Compound	System	Theory	Remark	Total energy minus that of the bulk rutile (P42/mnm) phase [meV per cation]	E_rel of the parent bulk (ref. bulk rutile, P42/mnm) [meV per cation]
brookite TiO2(001) (Pbca, free-standing slab, 6 cation layers)	orientation given in the axes of a 9.2 × 5.4 × 5.1 Å cell, both faces clean	one-shot HSE06 on r2SCAN+rVV10 orbitals and geometries	not checked against measurements; these methods wrongly put other TiO2 phases below rutile	202.4	-42.7